LiCuAl7O14H5 (R3m, No. 160) by r²SCAN -> static permittivity 48.0
Na2CuZrO4 (C2/m, No. 12) by r²SCAN+U, with HSE06's ε∞ -> static permittivity 14.7
Ca2Mg2(CN2)N2 (Pnma, No. 62) by HSE -> static permittivity 11.5
Ag7HgZrTa7O24 (R3, No. 146) by r²SCANh -> static permittivity 83.8